crystal  symmetry  system  theory  result
Au2Pd3  C2/m, monoclinic  -  r²SCAN  density 14.84 g cm⁻³; energy above the convex hull of competing phases 6 meV atom⁻¹; E_coh 3.89 eV/atom; DOS at the Fermi level 1.01 per eV per atom
ZnMgSi2As4  I-4, tetragonal  iron on the silicon site  r²SCAN, against HSE06's band edges  depth of the donor charge transition level from the CBM 1.68 eV; acceptor level position above E_v 0.51 eV; deepest defect level measured from the nearest band edge 0.51 eV